DFT results

Task: estimate the optB86b-vdW result for a (10-10)-oriented surface of potassium bismuth sulfide (P-3m1) (film thickness 10.5 Å) (remark: doubtful: it includes the strain energy of another functional's geometry).
Answer: specific surface energy 0.47 J/m2

Task: estimate the r2SCAN result for the (100) surface of Pd2Ni (C2/m) (9.8 Å film).
Answer: D(E) averaged from about 0.2 eV below to about 0.2 eV above E_F 0.905 states/eV per atom, spin polarization around the Fermi energy -67.00 % and maximum spin magnetic moment on a single atom 1.093 μB

Q: What does PBEsol+D3(BJ) give for V_H (q = 0) (4-fold site) in CsNa2H3 (cesium sodium hydride) (Immm) (simulation box of 30 atoms)?
A: The total magnetic moment per cell is 0.999 μB and the maximum spin magnetic moment on a single atom is 0.019 μB.

Task: estimate the PET-OMat-S (machine-learned potential) result for Nb5Cu intermetallic (P4/mmm).
Answer: volume 17.3 Å^3/atom

Task: estimate the PBEsol+DMFT result for BaTi4O6 (barium titanium oxide) (P4/mmm).
Answer: maximum PM-phase persistent d-shell moment 0.252 μB and maximum instantaneous local moment of a d shell 1.463 μB

Task: estimate the r2SCAN result for B_i (q = 0) in AgZn5 intermetallic (P-62m) (simulation box of 36 atoms).
Answer: D(E) averaged from about 0.4 eV below to about 0.4 eV above E_F 0.205 states/eV per atom

Task: estimate the r2SCAN result for La3Ag2Ga4 intermetallic (C2/m).
Answer: volume 23.7 Å^3/atom

Task: estimate the HSE06 result for a 2D form of platinum diselenide (R-3m) (1 ML).
Answer: electron affinity 4.08 eV